Computed values

Task: estimate the r2SCAN+rVV10 result for the reaction OH* + EtOH → OEt* + H2O (EtOH = ethanol) on amorphous HfO<sub>2</sub> with 6.7×10¹⁴ OH/cm² (A = 1.19 nm² per cell) (remark: one patch of a glass that a learned potential made).
Answer: H-O distance at the transition state (a bond that the reaction forms) 1.24 Å, Hf-O distance at the transition state (a bond that the reaction forms) 2.22 Å, O-H distance at the transition state (a bond that the reaction breaks) 1.18 Å, Hf-O distance at the transition state (a bond that the reaction breaks) 2.32 Å, lower bound on the transition state's imaginary frequency 588 cm-1 and zero-point correction to the transition-state energy (relative to the separated reactants) -0.06 eV

Task: estimate the DFT-HSE06 result for monoclinic (P21/c) HfO2 with Al on 6.25% of the cation sites and compensating vacancies on 1.56% of the O sites, with the dopants filling adjacent cation planes in turn, normal to the polar phase's c axis (stress-free, Hf30Al2O63 cell) (remark: not checked against measurements).
Answer: mean optical permittivity 4.17

Task: estimate the DFT-PBEsol result for O diffusion along the coincidence interface of Rh(111) with O-terminated α-quartz SiO2(0001) (matched at 13:4 surface cells, rotated by 13.9°, SiO2 strained by -1.5% and -1.5%) (remark: the same calculation in r2SCAN missed its lab check; an idealized interface).
Answer: migration barrier of the interstitial O (along [-101]) 1.93 eV and migration barrier of the interstitial O (along [1-21]) 1.93 eV

Task: estimate the rev-vdW-DF2 result for the band of the bend of OH bonded to Si (mixed with the Si-O stretch of OH bonded to Si; motion of the slab's own bonds; the higher in wavenumber of 2 such; 2 modes per cell) at the reacting site before the step O-H* + O-SiCl3* → (O)2SiCl2* + HCl (earlier: SiCl4 binds at O-H and loses Cl as HCl) on a-SiO<sub>2</sub> surface at a coverage of 4.1 OH/nm² (in-plane cell area of 1.5 nm²) (remark: not checked against measurements; one small patch, and a learned potential made the glass).
Answer: infrared intensity (per cell, field normal to the surface) 62 km/mol

Task: estimate the PBE0-D3(BJ)//ωB97X-D3(BJ) result for gaseous AlCl(OSiH3) (name: chloro(siloxo)aluminium) (remark: not checked against measurements).
Answer: vertical ionization energy 8.66 eV, adiabatic ionization energy 7.56 eV, vertical electron affinity 1.53 eV, adiabatic electron affinity 2.04 eV and anion vertical detachment energy 2.65 eV

Task: estimate the PBE0-D3(BJ)//ωB97X-D3(BJ) result for the gas-phase dissociative electron attachment e⁻ + H2S2 → SH⁻ + SH (parent molecule: disulfane) (remark: not checked against measurements).
Answer: thermochemical threshold energy at 0 K 0.52 eV

Q: What does ωB97X-D3(BJ) give for gaseous IrCl (name: iridium monochloride)?
A: The Ir-Cl distance is 2.179 Å.

Task: estimate the r2SCAN+rVV10 result for polar orthorhombic (Pca21) Hf0.5Zr0.5O2 with Ca on 3.12% of the cation sites and compensating vacancies on 1.56% of the O sites ((001) film at -3% biaxial strain, one quasi-random Zr16Hf15CaO63 cell).
Answer: effective coordination number of Ca 5.8, mean bond length of Ca 2.267 Å, effective coordination number of Hf 6.7, mean bond length of Hf 2.105 Å, effective coordination number of Zr 6.7 and mean bond length of Zr 2.119 Å